Computed values

At the PBE0-D3(BJ)//ωB97X-D3(BJ) level, the gas-phase dissociative ionization e⁻ + CHCl=CHCl → CHClCH⁺ (rearranged) + Cl + 2 e⁻ (parent molecule: (Z)-1,2-dichloroethylene) shows a thermochemical threshold energy at 0 K of 12.03 eV.